Calculations on an O atom (bonded to 2 In and 1 Ga; 3.24 Å from the defect) at an O vacancy holding one H (charge +1; as H on metal; the missing O was bonded to 2 In and 1 Ga; nearest metals In at 2.1 Å, In at 2.2 Å, Ga at 2.9 Å, Zn at 3.8 Å and Zn at 4.1 Å) in underdense amorphous InGaZnO$_{4}$ of density 5.53 g/cm³ with r2SCAN (remark: such values missed their lab check; a learned potential made the glass) yield a quadrupole coupling C_Q of ¹⁷O of 5.59 MHz and a field-gradient asymmetry η of 0.32.